cubic Li2MnSb (space group Fm-3m, No. 225) was studied in DFT-PBE, where its density equals 4.65 g/cm³, its energy above competing phases equals 356 meV/atom, its cohesive energy equals 2.54 eV/atom and its states at Fermi level equals 0.57 per eV per atom.